Computed values

| Formula | Space group | Case | Functional | Remark | Result |
|---|---|---|---|---|---|
| formation of [Ga(C₃H₄N₂)₃(H₂O)₃]³⁺ from [Ga(C₃H₄N₂)₂(H₂O)₄]³⁺ and C₃H₄N₂ in water with loss of H₂O | - | ligand, in any protonation state: imidazole | ωB97M-V/SMD//B3LYP-D4 with 12 explicit outer waters | this method missed its lab check; the method's mean absolute error on like measurements is 2.5 log units | log stability constant (log₁₀ K) at 25 °C 4.3; standard Gibbs free energy change for the reaction at 25 °C -24.6 kJ/mol |
| amorphous In-Ga oxide (In:Ga = 2:1) | - | Ga atom (bonded to 6 O; 3.89 Å from the defect) at interstitial H (charge -1; as H on metal; nearest metals In at 1.9 Å, In at 2.0 Å, In at 2.3 Å, Ga at 3.2 Å and In at 3.3 Å) | r2SCAN meta-GGA | such values missed their lab check; a learned potential made the glass; usually not the lowest form at this charge | ⁷¹Ga quadrupolar coupling constant C_Q -21.9 MHz; electric field gradient asymmetry parameter 0.50 |
| gas-phase ligand-exchange TS for Sn(CH₃)₄ + Zn(C₂H₅)₂ → Sn(C₂H₅)(CH₃)₃ + Zn(C₂H₅)(CH₃) | - | reaction path with spin multiplicity 1 | ωB97X-D3(BJ) | - | imaginary frequency magnitude 167 cm⁻¹; d(Sn–Zn) of the additional bond between the reactants 2.65 Å; Mayer bond order (MBO) of the additional Sn–Zn bond linking the reactants 0.22; net charge of the first reactant fragment from Hirshfeld population analysis 0.00 e |
| non-crystalline Ga-Zn oxide of metal composition Ga:Zn = 5:1 | - | Ga atom (bonded to 4 O at 1.80 to 1.93 Å), undefected host, quenched structure no. 6 | r2SCAN with semicore states | such values missed their lab check; a learned potential made the glass | ⁷¹Ga quadrupolar coupling constant C_Q -26.4 MHz |
| alpha-alumina | - | complex of yttrium incorporated on the aluminum sublattice and zinc incorporated on the aluminum sublattice, charge +1, spin 1, about C1 symmetry, nucleus: O with 2 Al at 1.89 to 1.91 Å, 1 Zn at 2.05 Å and 1 Y at 2.12 Å, 2.61 Å from the atom with the most spin | HSE06 hybrid DFT | - | ¹⁷O isotropic hyperfine coupling constant -31.3 MHz; ¹⁷O anisotropic HFCC A_aniso (A∥ = A_iso + 2A_aniso) -18.3 MHz; net spin within the atom's Voronoi cell 0.237 electrons; local s-channel spin population (PAW-sphere projection) 0.009 electrons; atomic p spin population ρp (PAW sphere) 0.208 electrons |
| amorphous In-Ga oxide (In:Ga = 1:5) | - | O atom (bonded to 1 In and 2 Ga; 2.96 Å from the defect) at an O vacancy holding one H (charge +1; as H on metal; the missing O was bonded to 3 Ga; nearest metals Ga at 1.9 Å, Ga at 2.1 Å, Ga at 2.4 Å, Ga at 3.4 Å and Ga at 3.6 Å) | LAK on r2SCAN geometries | such values missed their lab check; a learned potential made the glass; includes a lasting rearrangement of the glass | C_Q(¹⁷O) 4.01 MHz |
| polar o-phase (Pca21) Hf₀.₅Zr₀.₅O₂ (001) film with 6 layers of metal ions and vacuum on both sides | - | polar axis c, Hf and Zr in alternate planes, 1×2 cell, with 2 × (OH⁻ added on the positive face and H⁺ added on the negative face), doped with 1 Y for Hf and 1 interstitial H per 53 Å² cell, dopants in the outermost cation layer at the polarization's negative face | one-shot HSE06 on r2SCAN+rVV10 orbitals and geometries | not checked against measurements; sensitive to the arrangement of H; the k-mesh can miss a band edge | ionization potential E_vac − E_VBM at the positively polarized surface 7.59 eV; E_vac − E_VBM at the negative polar surface 6.38 eV; electron affinity of the positive polar surface 2.34 eV; depth of the conduction band minimum below the vacuum level of the negative polar face 1.13 eV; computed band gap (counting any surface states) 5.2 eV |
| amorphous SiO2 with 4.1 OH per nm² | - | reaction O-H* + O-GeI3* → (O)2GeI2* + HI (later ligand exchange; following O-H* + GeI4 → O-GeI3* + HI; the grafted Ge is bonded to one O of the surface), 1.45 nm² cell | transition-state theory on RPBE//r2SCAN+rVV10 | r2SCAN+rVV10 missed its lab check on barriers; one patch of a glass that a learned potential made | log10 k (k in s⁻¹) at 100 °C -8.3; log10 k (k in s⁻¹) at 200 °C -4.1; log10 k (k in s⁻¹) at 300 °C -1.3; log10 k (k in s⁻¹) at 400 °C 0.6 |
| the reaction Ti(CH3CH(CH3)O)2* → Ti(CH3CH(CH2)O)(CH3CH(CH3)O)* + H* on Si/Ti-terminated C54-TiSi2(131) (axes a < b < c) | - | - | RPBE//rev-vdW-DF2 | this method puts whole depositions too far uphill | surface reaction energy ΔE, each adsorbate in its own cell 0.54 eV |
| diamond-cubic Ge | Fd-3m | B on Ge's site next to N on Ge's site, net spin 0 μB at charge 0 and 1 μB at charge -1 | DD-r2SCAN | the pair isn't bound at some charges; such values missed their lab check | emission bandwidth at 0 K for electron capture by a center of charge 0 0.07 eV; emission linewidth at 0 K for hole capture by the -1 charge state 0.10 eV |
| non-crystalline In-Ga oxide of metal composition In:Ga = 1:1 | - | O atom (bonded to 1 In and 2 Ga; 3.61 Å from the defect) at an O vacancy holding one H (charge +1; as H on metal; the missing O was bonded to 1 In and 2 Ga; nearest metals Ga at 1.9 Å, In at 2.2 Å, Ga at 2.4 Å, Ga at 2.9 Å and Ga at 3.5 Å) | HSE06 on r2SCAN geometries | such values missed their lab check; a learned potential made the glass | C_Q(¹⁷O) 5.25 MHz |
| gaseous SiH(OMe) | - | name: hydrido(methoxo)silicon | binary-encounter-Bethe (BEB) theory on Hartree-Fock orbitals with an ωB97M-V threshold | this method missed its lab check | peak electron-impact total ionization cross section (TICS) 7.98 Å² |
| amorphous SnO2 | - | reaction Sn-O + NH3 → Sn-NH2 + H-O of one molecule with one Sn-O bond, at one 2.06 Å bond picked as typical, with the attacked Sn bonded to 5 O, and the leaving O to 3 Sn at angles of 119° and 131° to the bond | r2SCAN on r2SCAN+rVV10 geometries | not checked against measurements; a learned potential made the glass; other bonds change too; the search is unsure in glasses with a metal | energy of the molecular precursor state relative to the gas-phase molecule plus the empty glass 2.26 eV |
| non-crystalline In-Ga oxide of metal composition In:Ga = 3:1 | - | In atom (bonded to 5 O at 2.05 to 2.46 Å), undefected host, quenched structure no. 6 | r2SCAN with semicore states | such values missed their lab check, which had only other elements; a learned potential made the glass; the sign means little, as η is near 1 | C_Q(¹¹⁵In) -98 MHz |
| aqueous oxidation of the Si-H bond of Si(SiH₃)₂(OH)-H (a cluster model of silicon) by H₂O₂ with F⁻ | - | +3 explicit H2O, [preassociated etchant] = 1 M, stepwise oxidation | LC-ωPBE-D3(BJ)/SMD//B3LYP-D4 | this method missed its lab check; in ωB97M-V/SMD it lies below a neighboring minimum, so is no barrier from that side | ΔG_TS1 referenced to the separate reactants (Si–O bond making and H transfer, T = 25 °C) 43.3 kJ/mol |
| non-crystalline In–Ga–Zn oxide with [In]:[Ga]:[Zn] = 1:3:6 | - | O atom (bonded to 2 Ga and 1 Zn; to 1 Ga and 2 Zn without the defect; 2.37 Å from the defect) at an O vacancy (charge +2; the missing O was bonded to 1 Ga and 3 Zn; nearest metals Zn at 1.7 Å, Ga at 2.3 Å, Ga at 2.6 Å, Zn at 2.8 Å and Zn at 2.8 Å) | r2SCAN meta-GGA | such values missed their lab check; a learned potential made the glass; includes a lasting rearrangement of the glass | C_Q(¹⁷O) 4.98 MHz; electric field gradient asymmetry parameter 0.44 |
| Ru(CO)₅(ads) → Ru(CO)₄(ads) + CO(ads) on RuAl(100) (Al termination, Ru precoverage 22.3 nm⁻²) | - | cell cross-section 1.61 nm^2 | RPBE//rev-vdW-DF2 | the program warned about an electronic state; an adsorbed state may be short-lived; it may split as it lands; the search may have missed a lower arrangement of the layer; no saddle was found on the path | maximum energy along the proposed reaction path, relative to the adsorbed reactant 0.25 eV |
| atomic N on Co(0001)-(1×1)-H (H in fcc hollows) | - | coverage of 1.19 × 10¹⁴ cm⁻² | vdW-DF2 | not checked against measurements; at best metastable, as a reacted form is lower in r2SCAN+rVV10 | adsorption energy, defined as E(adsorbate/surface) − E(surface) − E(free adsorbate) -3.62 eV; E_ads (vs. ½ N₂) 1.50 eV |
| Si(OSiH₃)₂(OH)-OH + NH₄⁺/F⁻ (aqueous Si–O cleavage, SiO₂ cluster model) | - | extra explicit H2O: 3, etchant: 1 mol/L, preassociated, mechanism: associative | r2SCAN-D4/SMD//B3LYP-D4 | this method missed its lab check | free energy of the pre-reaction complex with respect to the isolated reactants at 25 °C 2.7 kJ/mol; Gibbs free energy of the first transition state (Si-F bond formation) relative to the separated reactants at 25 °C 34.1 kJ/mol; ΔG for forming the first intermediate, an adduct, from the separate reactants at 25 °C 20.2 kJ/mol; Gibbs free energy change from the isolated reactants to the second transition state (involving 2 H transfers) at 25 °C 46.1 kJ/mol; Gibbs free energy of the second intermediate (adduct) relative to the separated reactants at 25 °C 49.2 kJ/mol; Int3 adduct free energy vs. free reactants (25 °C) 51.1 kJ/mol |
| polar Pca2₁ phase of Hf₀.₅Zr₀.₅O₂ doped with N on 3.12% of anion sites and compensated by vacancies on 1.56% of O sites | - | Hf₁₆Zr₁₆O₆₁N₂ SQS (one configuration), (111) film, in-plane strain 0% biaxial, single domain, long axis labelled 1, polarization axis labelled 3 with its sense taken from the fluorite parent | DFT-LDA | not checked against measurements | d33,eff of a clamped film along the film normal -1.26 pm/V |
| non-crystalline In-Zn oxide of metal composition In:Zn = 1:2 | - | O atom (bonded to 2 In and 2 Zn; 3.63 Å from the defect) at an O vacancy (charge +2; the missing O was bonded to 2 In and 2 Zn; nearest metals Zn at 1.7 Å, In at 2.2 Å, In at 2.3 Å, Zn at 2.9 Å and Zn at 3.2 Å) | LAK on r2SCAN geometries | such values missed their lab check; a learned potential made the glass; the sign means little, as η is near 1 | C_Q(¹⁷O) 1.83 MHz |
| c-indium oxide | - | complex of zirconium incorporated on the indium sublattice and an oxygen self-interstitial, most stable configuration of each charge state | DD-r2SCAN | not checked against measurements | (+/-) defect level above the top of the valence band 2.48 eV; dε(+1/-1)/dP, referenced to the VBM 0 meV/GPa; linear pressure coefficient of E_CBM − ε(+1/-1) 36 meV/GPa |
| cubic boron arsenide | - | interstitial silicon atom, neutral charge state, defect density 1×10²⁰ cm⁻³ | r2SCAN + T-matrix and Boltzmann transport | this method missed its lab check; its structure depends on the supercell's size | avg. phonon-defect scattering rate (ΔIFC only, f = 1.5 THz) 9.4 ns⁻¹; avg. phonon-defect scattering rate (ΔIFC only, f = 2 THz) 80 ns⁻¹; avg. phonon-defect scattering rate (ΔIFC only, f = 3 THz) 110 ns⁻¹; avg. phonon-defect scattering rate (ΔIFC only, f = 4 THz) 130 ns⁻¹; avg. phonon-defect scattering rate (ΔIFC only, f = 6 THz) 79 ns⁻¹; avg. phonon-defect scattering rate (ΔIFC only, f = 8 THz) 77 ns⁻¹ |
| gas-phase ligand exchange Rh(EtCp)(cod) + AlH3 → RhH(cod) + AlH2(EtCp) | - | cod: 1,5-cyclooctadiene | ωB97X-D3(BJ) | - | ΔrS(298 K, 1 bar) 54.5 J/(mol K); change in zero-point energy on reaction 4.3 kJ/mol |